First-principles data

Crystal & Functional & Remark & Result \\
\hline
double-layer NbOI$_{2}$ & r2SCAN+rVV10 & this method failed a lab check: normal stiffness & interlayer normal stiffness 39.1 GPa/nm \\
double-layer Cd(OH)$_{2}$ & r2SCAN+rVV10 & this method failed a lab check: normal stiffness & interlayer normal stiffness 134.9 GPa/nm \\
double-layer V$_{2}$CS$_{2}$ & r2SCAN+rVV10 & - & interlayer normal stiffness 78.6 GPa/nm; interlayer shear stiffness 24.5 GPa/nm; gap between the layers' outermost nuclei 3.128 Å \\
bilayer CrAgP2Se6 & r2SCAN+rVV10 & - & interlayer normal stiffness 48.0 GPa/nm; interlayer shear stiffness 11.1 GPa/nm; gap between the layers' outermost nuclei 3.344 Å \\
bilayer SbSe2 & r2SCAN+rVV10 & - & interlayer normal stiffness 47.6 GPa/nm; interlayer shear stiffness 10.8 GPa/nm; gap between the layers' outermost nuclei 2.061 Å \\
double-layer HfTiTe$_{4}$ & r2SCAN+rVV10 & - & interlayer normal stiffness 54.6 GPa/nm; interlayer shear stiffness 21.3 GPa/nm; gap between the layers' outermost nuclei 3.224 Å \\
double-layer NbOCl$_{2}$ & r2SCAN+rVV10 & this method failed a lab check: normal stiffness & interlayer normal stiffness 40.5 GPa/nm \\
double-layer VSe$_{2}$Br$_{2}$ & r2SCAN+rVV10 & - & interlayer normal stiffness 43.0 GPa/nm; interlayer shear stiffness 10.6 GPa/nm; gap between the layers' outermost nuclei 2.465 Å \\
double-layer WCu$_{2}$Te$_{4}$ & r2SCAN+rVV10 & - & interlayer normal stiffness 56.1 GPa/nm; interlayer shear stiffness 23.1 GPa/nm; gap between the layers' outermost nuclei 2.785 Å \\
double-layer GeI$_{2}$ & r2SCAN+rVV10 & this method failed a lab check: normal stiffness & interlayer normal stiffness 34.9 GPa/nm \\
double-layer TiNbS$_{4}$ & r2SCAN+rVV10 & - & interlayer normal stiffness 75.4 GPa/nm; interlayer shear stiffness 24.6 GPa/nm; gap between the layers' outermost nuclei 2.884 Å \\
double-layer BiI$_{3}$ & r2SCAN+rVV10 & this method failed a lab check: normal stiffness & interlayer normal stiffness 31.0 GPa/nm \\